bare Ru(0001), reaction HfCp(NMe2)3 → C11H22HfN3* + H* (by C-H scission; HfCp(NMe2)3 = (cyclopentadienyl)tris(dimethylamido)hafnium) at a full inhibitor layer of benzenethiol (bound by PhSH → C6H5* + S* + ½ H2; 1.9 per nm²), less one molecule per cell,, 1.57 nm² cell, gas at 10 Pa
functional: transition-state theory on optB88-vdW//r²SCAN+rVV10
remark: not checked against measurements; with estimated vibrations
Arrhenius parameter E_a for the rate constant from the adsorbed state at 250 °C: 0.70 eV
base-10 logarithm of the unimolecular rate constant from the adsorbed state in s⁻¹ at 250 °C: 6.3
base-10 logarithm of the reverse rate coefficient in s⁻¹ at 250 °C: 6.0
log10 of the probability of reaction per gas-surface collision at 250 °C: 0.0

InP (space group F-43m), extrinsic stacking fault on (111), repeated every 55 Å
functional: r²SCAN
remark: not checked against measurements; a shift away from the gap comes only from the repetition
calculated band gap reduction: -0.004 eV
ΔE_VBM (E_VBM minus that of the perfect crystal): 0.008 eV
ΔE_c relative to the perfect crystal (positive = higher in energy): 0.012 eV

amorphous In-Ga-Zn oxide (In:Ga:Zn = 1:1:4), O atom (bonded to 1 In and 3 Zn; 3.10 Å from the defect) at an O vacancy holding two H (charge 0; as two H on metals; the missing O was bonded to 4 Zn; nearest metals Zn at 1.9 Å, Zn at 2.0 Å, Zn at 2.1 Å, Zn at 2.1 Å and Zn at 3.7 Å)
functional: HSE06 on r²SCAN geometries
remark: such values missed their lab check; a learned potential made the glass; includes a lasting rearrangement of the glass
nuclear quadrupole coupling constant C_Q of ¹⁷O: -2.65 MHz

orthorhombic Rh2Si (012) surface (space group No. 62), outer planes as cut: Rh/Rh/Si/Si at depths of 0.0/0.1/0.3/0.5 Å, axes: 5.5 × 3.9 × 7.4 Å
functional: rev-vdW-DF2
remark: not checked against measurements
surface energy σ: 2.37 J/m²

Si(100)-(2×1), with one H on each dimer atom, etch step (*Si)2(*SiH)SiH + HF(g) → (*Si)2(*SiH)SiF + H2(g) (HF replacing H), 1.18 nm² cell
functional: r²SCAN+rVV10
ZPVE correction to the activation barrier from the adsorbed state: -0.09 eV
ΔZPE of the transition state relative to the separated reactants: -0.04 eV
zero-point energy contribution to the adsorption energy prior to reaction: 0.05 eV
zero-point contribution to the reaction energy with reactants and products both at infinite separation: -0.12 eV

monoclinic CuAl (space group No. 12), native Al interstitial (Al(i)), cell with β = 125°
functional: r²SCAN + transition-state theory with r²SCAN vibrations
remark: this method missed its lab check on diffusion in compounds; its lowest form is Al on Cu's site plus Cu interstitial; the path runs obliquely to this direction
log10 of the defect diffusion coefficient along the a axis in cm²/s at 300 °C: -12.5

zinc-blende GaAs (space group F-43m), vacancy of As next to a vacancy of Ga, charge -1, spin 1/2, about Cs symmetry, nucleus: Ga with 4 As at 2.45 to 2.47 Å, 4.07 Å from the atom with the most spin
functional: PBEsol on HSE06 geometries
remark: this charge is never the stable one
spin density integrated over the atom's Voronoi cell: 0.020 electrons

ScCl2I···AlClI2 product complex formed by gas-phase ligand exchange between ScCl3 and AlI3, singlet
functional: r²SCAN-D4//ωB97X-D3(BJ)
remark: not checked against measurements
enthalpy relative to the separated reactants at 298 K: -154.5 kJ mol⁻¹

clean amorphous InGaZnO4, N atom (bonded to 2 C and Ti, and to Ga of the surface) of intact adsorbed Ti(NMe2)4, coverage 0.86 per nm²
functional: r²SCAN+rVV10
remark: one small patch, and a learned potential made the glass; at best metastable, as a reacted form is lower
minimum bond distance r_min(N–C): 1.46 Å
longest N–C bond: 1.47 Å
d_N-Ti: 2.20 Å
interatomic distance of the N-Ga bond (adsorbate to substrate): 1.97 Å
perpendicular height above the outermost heavy atom of the adsorbate-free substrate: -0.2 Å

CCCC* → 2 C2* on Al/Sc-terminated Al3Sc(111)
functional: harmonic transition-state theory on rev-vdW-DF2
remark: this method missed its lab check on barriers
log10 of the rate constant of the forward reaction in s⁻¹ at 200 °C: 4.1
log10 of the rate constant of the forward reaction in s⁻¹ at 300 °C: 5.7
log10 of the rate constant of the forward reaction in s⁻¹ at 400 °C: 6.8

gaseous WCl5(AsH3)⁺, singlet, cation of: (arsine)pentachlorotungsten
functional: ωB97X-D3(BJ)
shortest centre–ligand W–Cl bond distance: 2.203 Å
longest W–Cl distance from the central atom to a ligand: 2.251 Å
W–As interatomic distance: 2.668 Å
smallest As–W–Cl bond angle: 79 deg
widest angle at tungsten between W–As and W–Cl bonds: 177 deg
smallest angle between two W–Cl bonds at the same W atom: 89 deg

hydrogenated amorphous silicon nitride (SiN:H) with 20% H (modelled as Si44N62H26), reaction Si-N + H2 → Si-H + H-N of one molecule with one Si-N bond, at one 1.75 Å bond picked for a low transition state, with the attacked Si bonded to 4 N, and the leaving N to 3 Si at angles of 116° and 133° to the bond, in the product
functional: r²SCAN+rVV10
remark: the glass is a bond-switching model; the attacked bond doesn't fully break
Si–N distance for the scissile bond (attacked to departing atom): 2.16 Å
d(Si–H) between the attacked atom and the attacking atom from the molecule: 1.46 Å
distance between the attacking H of the molecule and the transferred H: 3.23 Å
interatomic distance between the departing N and the migrating H: 1.02 Å